Simulation summary

Compound & Symmetry & Case & Method & Remark & Electron affinity [eV] \\
\hline
monoclinic SrSO$_3$ & P2$_1$/m & (010) surface, d$_{slab}$ = 7.9 Å & LDA & - & 2.13 \\
tetragonal BaMoO$_4$ & - & (001) surface, d$_{slab}$ = 12.6 Å & HISS & - & 2.33 \\
SrCaMgP$_2$ & - & film, in (110) orientation,, thickness ≈ 8 Å, indices referred to the ordered cell & r²SCAN & - & 1.89 \\
Na5Cl4Br & C2/m & (110) surface, 15.1 Å film & GGA-PBEsol & - & 2.03 \\
orthorhombic YbMgGe & Pnma & (100) surface, d$_{slab}$ = 3.6 Å & r²SCAN & - & 2.31 \\
cubic BNbO$_4$ & F-43m & (110) surface, d$_{slab}$ = 13.4 Å & LDA & - & 5.17 \\
LiMgInO3 & Imm2 & (010) surface, 6.4 Å film & HSE & - & 2.55 \\
monoclinic LaO$_2$ & C2/m & (010) surface, d$_{slab}$ = 10.2 Å & r2SCAN+rVV10+SOC & - & 0.79 \\
antifluorite Li2S & Fm-3m & (110) surface, 22.1 Å film & SCAN & - & 1.73 \\
monoclinic SbSeCl & P2$_1$/m & two-dimensional (2D) nanosheet, 3L & EV93 & - & 4.38 \\
KLiHgF6 & P312 & (11-20) surface, 8.1 Å film & GGA-PBEsol & doubtful: the cells may differ in a second way, such as a distortion that only some of them made, so their differences needn't come from the stated change & 7.61 \\
Bi2O2Se & C2/c & (100) surface, 16.5 Å film & GGA-PBEsol & - & 3.16 \\
HgPF6Br & P1 & sheet, 1 layer & rVV10 & doubtful & 7.60 \\
Rb4KF5 & I4/mmm & (100) surface, 7.9 Å film & HISS+SOC & - & 0.59 \\
monoclinic GaAl$_3$P$_2$Sb$_2$ & Cm & (010) surface, d$_{slab}$ = 6.2 Å & r²SCAN & - & 4.91 \\
rhombohedral BeZn$_4$S$_3$Te$_2$ & R3m & (11-20) surface, d$_{slab}$ = 7.9 Å & GGA-PBEsol & - & 3.40 \\
monoclinic Co$_2$V$_2$O$_7$ & C2/m & (010) surface, d$_{slab}$ = 8.5 Å & HSE & - & 3.84 \\
trigonal KCrS$_2$ & P-3m1 & (10-10) surface, d$_{slab}$ = 12.4 Å & r²SCAN & - & 3.13 \\
tetragonal Rh$_2$WO$_6$ & P4$_2$/mnm & (001) surface, d$_{slab}$ = 13.5 Å & r2SCAN+SOC & - & 4.25 \\
trigonal MgZn$_3$S$_3$Se & P3m1 & (11-20) surface, d$_{slab}$ = 5.8 Å & MS1 & - & 3.09 \\
CsHg$_2$GaSe$_4$ & - & film, in (001) orientation,, thickness ≈ 9 Å, indices referred to the ordered cell & GGA-PBEsol & - & 3.91 \\
monoclinic Co$_2$Ge$_3$O$_8$ & C2/m & (100) surface, d$_{slab}$ = 14.3 Å & r2SCAN+rVV10 & doubtful: the cells may be in different spin or electronic states, so their differences needn't come from the stated change & 3.97 \\
orthorhombic MgHgSe$_2$ & Pna2$_1$ & (100) surface, d$_{slab}$ = 3.7 Å & r²SCAN & - & 3.73 \\
rhombohedral Mg$_2$Pb$_3$S$_4$Se & R-3m & (11-20) surface, d$_{slab}$ = 4.0 Å & HSE & - & 2.59 \\